Calculated properties

Sn4C2PSe (Amm2)
functional: DFT (PBEsol)
a-axis length: 12.66 Å
lattice constant b: 3.614 Å
lattice parameter c: 6.250 Å
ρ_calc: 7.068 g/cc
avg. NN distance rNN: 2.525 Å
P–neighbour distance averaged over the 6 closest atoms: 2.710 Å

Pd2AuSn4 (R-3m), (10-11) slab, 7.5 Å slab
functional: r2SCAN+SOC
remark: doubtful: it includes the strain energy of another functional's geometry
surface formation energy: 0.66 J m⁻²

CsIBr (Cm)
functional: r2SCAN meta-GGA
remark: doubtful
me*: 0.91 mₑ

Ca6GeO8 (Fm-3m), neutral Li_i, simulation box of 30 atoms
functional: HSE06 hybrid DFT
largest host-atom relaxation distance: 0.678 Å

CuZnF5 (C2/c), O_F (site 1 of 3), 1 out of 20
functional: r2SCAN+D4
remark: not the ground state
total magnetization of the cell: 9 Bohr magnetons
largest local spin magnetic moment μ_spin: 1.250 Bohr magnetons

YV2Al4 (I4/mmm), (101) slab, 4.1 Å slab
functional: r2SCAN meta-GGA
calculated band gap Eg: 0.00 eV

LiLuTe2 (P-3m1)
functional: r2SCAN meta-GGA
V/N: 27.7 Å³/atom

Zr3S4Se2 (P-3m1), Br substituting for Se, 1 in 14
functional: HSE06+D3(BJ)
calculated max. energy gap near EF: 1.209 eV
calculated electronic gap between occupied and empty levels: 0.000 eV

Co (Fm-3m), Hf substituting for Co, 6.25% Hf
functional: DFT (PBEsol)
density of electronic states g(E) within roughly 0.4 eV on either side of the Fermi level: 1.095 states/eV per atom
spin polarization around the Fermi energy: -50.62 %
total magnetization of the cell: 22.07 Bohr magnetons
largest local spin magnetic moment μ_spin: 1.703 Bohr magnetons

La5In3 (I4/mcm), (101) surface, 11.0 Å film
functional: r2SCAN+SOC
calculated band gap Eg: 0.00 eV

ordered Zr0.5Ti0.5Pd, thin (110)-oriented layer, roughly 13 angstroms thick, using the ordered phase's crystallographic axes, outermost palladium atoms replaced by zinc
functional: DFT (PBEsol)
total magnetic moment per atom: 0.17 Bohr magnetons per atom

ScNbGe (I4/mmm), neutral Ge vacancy, 30-atom cell, from the pure elements
functional: PET-MAD-S 1.6 (machine-learned potential)
defect formation energy: 3.61 eV

Sr4AuN2I (R-3m), neutral Au_I, 32-site supercell, all Δμ = 0 relative to the elemental phases
functional: BEEF-vdW
remark: doubtful: it includes the strain energy of another functional's geometry
defect formation energy: 1.94 eV

CrAlSe3 (Cmc2_1), neutral V_Al, 30-site supercell, all Δμ = 0 relative to the elemental phases
functional: rVV10
defect formation energy: 3.54 eV

TaAs (P6_3/mmc), (10-10) slab, 17.3 Å slab
functional: DFT-LDA
density of electronic states g(E) within roughly 0.2 eV on either side of the Fermi level: 0.563 states/eV per atom

Hf3Zr3TiN8 (R-3m)
functional: DFT (PBEsol)
remark: doubtful
density of electronic states g(E) within roughly 0.4 eV on either side of the Fermi level: 0.221 states/eV per atom

CaLaAgTe3 (P2_1/m), (010) slab, 8.7 Å slab
functional: HISS+SOC
calculated band gap Eg: 1.80 eV

HfNb2Mo8 (C2/m), (001) surface, 20.6 Å film
functional: DFT (PBEsol)
workfunction: 3.85 eV

Ir2CoGe4 (C2/m)
functional: r2SCAN meta-GGA
smallest interatomic separation: 2.352 Å

Nb4AuZnC2 (P-6m2), neutral C interstitial, 32-atom cell, from the pure elements
functional: DFT (PBEsol)
defect formation energy: 1.07 eV

Cr3Ge (Pm-3n), Ga substituting for Ge, 12.5% Ga
functional: r2SCAN meta-GGA
density of electronic states g(E) within roughly 0.4 eV on either side of the Fermi level: 0.708 states/eV per atom

ScMn2Al5 (I4/mmm), (100) surface, 9.8 Å film
functional: r2SCAN meta-GGA
avg. NN distance rNN: 2.665 Å
height difference between the highest and lowest nuclei in the film: 8.259 Å
smallest interatomic separation: 2.572 Å

K2SBrCl5 (I4mm)
functional: DFT (PBEsol)
calculated band gap Eg: 1.78 eV

Sc2MoGa5 (I4mm), neutral V_Mo, simulation box of 32 atoms
functional: DFT-LDA
density of electronic states g(E) within roughly 0.4 eV on either side of the Fermi level: 0.447 states/eV per atom